DFT results

1. (101) surface of α-cristobalite SiO2 with a single-silanol density of 4.9 nm⁻², F atom (in CF2; bonded to C; one of 2 alike) of reacted CF2 (turned into CHF2O (with OH from the slab, on Si)), coverage = 0.61/nm2: r2SCAN+rVV10 (remark: other products may be lower) bond length F-C 1.37 Å, height above the adsorbate-free surface's top heavy atom 0.9 Å